Computed values

formula & symmetry & method & ε$_{ionic}$ & frequency of the highest polar LO mode [cm-1] \\
\hline
SrYbSi4N7 & P63mc & r2SCAN and HSE06 & 9.66 & 1078 \\
lithium ytterbium oxide & #141 & r2SCAN and PBEsol+U & 18.8 & 668 \\